Computed values

We ran DFT (PBE) on a neutral vacant germanium site in scheelite hafnium germanate (periodic cell with 24 atoms) and found that its mean outward shift of the defect site's first shell of neighbours is 0.186 Å and its largest shift of a host atom is 0.199 Å.
When a neutral vacant nitrogen site (next to 1 Ga and 5 Sc) in Sc₃InGaN₅ (No. 8) (periodic cell with 30 atoms) is calculated with DFT (PBEsol), the mean outward shift of the defect site's first shell of neighbours is 0.061 Å and the largest shift of a host atom is 0.135 Å.
We ran DFT (PBE) on a neutral vacant gallium site (site 2 of 2) in InGaN₂ (No. 156) (periodic cell with 32 atoms) and found that its mean outward shift of the defect site's first shell of neighbours is 0.276 Å and its largest shift of a host atom is 0.283 Å.
We ran r2SCAN meta-GGA on a neutral vacant tin site in cadmium orthostannate (No. 227) (periodic cell with 28 atoms) and found that its mean outward shift of the defect site's first shell of neighbours is 0.310 Å and its largest shift of a host atom is 0.330 Å.
When neutral germanium on the gold site in ScAuGe (No. 186) (periodic cell with 36 atoms) is calculated with DFT (PBE), the mean outward shift of the defect site's first shell of neighbours is -0.042 Å and the largest shift of a host atom is 0.201 Å.
We ran DFT (PBE) on a neutral vacant titanium site in NaSr₂LaTi₄O₁₂ (No. 111) (periodic cell with 40 atoms) and found that its mean outward shift of the defect site's first shell of neighbours is 0.099 Å and its largest shift of a host atom is 0.277 Å.
When a neutral Sn-on-Ge antisite in GeSiCSn (P3m1) (36-atom cell) is calculated with DFT (PBE), the mean outward shift of the defect site's first shell of neighbours is 0.102 Å and the largest shift of a host atom is 0.140 Å.
When a neutral vacant zirconium site (site 2 of 3) in Zr₁₀Al₆O (No. 162) (periodic cell with 34 atoms) is calculated with DFT (PBE), the mean outward shift of the defect site's first shell of neighbours is -0.123 Å and the largest shift of a host atom is 0.258 Å.
We ran rev-vdW-DF2 on a neutral vacant oxygen site in tetragonal lead monoxide ((001)-oriented, in-plane biaxial strain of -1.5%, supercell size 32 atoms) and found that its mean outward shift of the defect site's first shell of neighbours is -0.069 Å and its largest shift of a host atom is 0.074 Å.
When neutral gallium on the aluminum site in GaAlS₃ (No. 12) (periodic cell with 30 atoms) is calculated with DFT (PBE), the mean outward shift of the defect site's first shell of neighbours is 0.038 Å and the largest shift of a host atom is 0.263 Å.
When a neutral vacant scandium site (site 1 of 2) in Sc₂In₃AlN₆ (No. 6) (periodic cell with 24 atoms) is calculated with r2SCAN meta-GGA, the mean outward shift of the defect site's first shell of neighbours is 0.152 Å and the largest shift of a host atom is 0.175 Å.
When a neutral Y vacancy (site 1 of 2) in Y2ScAlN4 (P2/m) (32-atom cell) is calculated with DFT (PBE), the mean outward shift of the defect site's first shell of neighbours is 0.091 Å and the largest shift of a host atom is 0.267 Å.
We ran DFT (PBEsol) on a neutral Al-on-In antisite in InGaAl2N4 (Pm) (32-atom cell) and found that its mean outward shift of the defect site's first shell of neighbours is -0.199 Å and its largest shift of a host atom is 0.210 Å.
When a neutral vacant zinc site in defect chalcopyrite zinc thiogallate (periodic cell with 35 atoms) is calculated with DFT (PBEsol), the mean outward shift of the defect site's first shell of neighbours is -0.118 Å and the largest shift of a host atom is 0.127 Å.
We ran DFT (PBE) on neutral cobalt on the vanadium site in VCoSi (No. 216) (periodic cell with 24 atoms) and found that its mean outward shift of the defect site's first shell of neighbours is -0.015 Å and its largest shift of a host atom is 0.015 Å.
We ran DFT (PBEsol) on a neutral vacant selenium site in MgCdSSe (No. 156) (periodic cell with 36 atoms) and found that its mean outward shift of the defect site's first shell of neighbours is -0.318 Å and its largest shift of a host atom is 0.891 Å.